WZ aluminium arsenide, (11-20) surface, 12.0 Å thin film by PBE → IP 5.38 eV [expt.: AlAs (F-43m): ionisation energy 6 eV]
ScGeSbTe4 (space group R3m, no. 160), two-dimensional crystal, thickness 1 layer by rSCAN (remark: doubtful) → IP 5.04 eV
AlBNP (space group P3m1, no. 156), (11-20) surface, 9.5 Å thin film by PBEsol → IP 5.07 eV
stishovite (silicon dioxide) (space group P42/mnm, no. 136), (110) surface, 12.0 Å thin film by HSE06@PBE → IP 9.37 eV [expt.: SiO2 (amorphous): ionisation energy 9.4 eV]